Formula; Symmetry; Case; Theory; Remark; Result
ZnLa₂Si; P2₁/m, no. 11; neutral Zn-on-La antisite defect (Zn_La) (next to 4 Si and 3 Zn), periodic cell with 32 atoms; HSE06; -; near-Fermi-level density of states (DOS, window half-width ≈ 0.4 eV) 0.680 states/eV per atom
pyrochlore Ir₂Lu₂O₇; -; neutral O vacancy (V_O) (next to 2 Ir), periodic cell with 44 atoms; HSEsol; -; near-Fermi-level density of states (DOS, window half-width ≈ 0.4 eV) 0.270 states/eV per atom
CuAg4; Immm; -; vdW-DF3-opt1; -; near-Fermi-level density of states (DOS, window half-width ≈ 0.4 eV) 0.274 states/eV per atom
perovskite CuRbF₃; I4/mcm, no. 140; -; MS2; -; near-Fermi-level density of states (DOS, window half-width ≈ 0.4 eV) 0.264 states/eV per atom
YScSb2; R-3m; -; r2SCAN+SOC; -; near-Fermi-level density of states (DOS, window half-width ≈ 0.4 eV) 0.145 states/eV per atom
Ti3AlC; Pm-3m; Ta substituting for Ti, 1 in 24; HSE06; -; near-Fermi-level density of states (DOS, window half-width ≈ 0.4 eV) 0.459 states/eV per atom
Mo₂VNb; Fm-3m, no. 225; neutral vanadium-on-Nb antisite defect, periodic cell with 32 atoms; r2SCAN+SOC; -; near-Fermi-level density of states (DOS, window half-width ≈ 0.4 eV) 0.750 states/eV per atom
YLa₃Ba₄Te₈; R-3m, no. 166; Ca-on-Ba substitution (Ca_Ba) (site 1 of 2), site fraction 1/8; HSE06; -; near-Fermi-level density of states (DOS, window half-width ≈ 0.4 eV) 0.414 states/eV per atom
BaCuAs; P63/mmc; neutral Cu interstitial, 24-atom cell; r2SCAN+SOC; -; near-Fermi-level density of states (DOS, window half-width ≈ 0.4 eV) 0.255 states/eV per atom
Cr2Co5Ir; I4/mmm; -; HISS; doubtful: the cell isn't fully relaxed; "near-Fermi-level density of states (DOS, window half-width ≈ 0.4 eV) 0.251 states/eV per atom; spin polarization around the Fermi energy -19.15 %; maximum site-projected spin moment 3.233 Bohr magnetons"
PtAl4Si; P4/mmm; neutral Pt-on-Al antisite, 24-atom cell; HSE12s; -; near-Fermi-level density of states (DOS, window half-width ≈ 0.4 eV) 0.263 states/eV per atom
BiInAu₄Sb₂; I4/mmm, no. 139; -; LDA; -; near-Fermi-level density of states (DOS, window half-width ≈ 0.4 eV) 0.454 states/eV per atom
Rh₃Ir; Pm-3m, no. 221; -; HISS; -; near-Fermi-level density of states (DOS, window half-width ≈ 0.4 eV) 0.763 states/eV per atom
SnGaRu₂Sc₄; R-3m, no. 166; Cd-on-Ga substitution (Cd_Ga), site fraction 1/4; PBEsol; -; near-Fermi-level density of states (DOS, window half-width ≈ 0.4 eV) 0.519 states/eV per atom
ZnCu₁₄Ge; Amm2, no. 38; neutral Cu vacancy (V_Cu) (site 2 of 7), periodic cell with 48 atoms; HSE12s; -; near-Fermi-level density of states (DOS, window half-width ≈ 0.4 eV) 0.230 states/eV per atom
Pd3Cu4; R-3; Zn substituting for Cu (next to 8 Cu), 1 in 16; rSCAN; doubtful; near-Fermi-level density of states (DOS, window half-width ≈ 0.4 eV) 0.387 states/eV per atom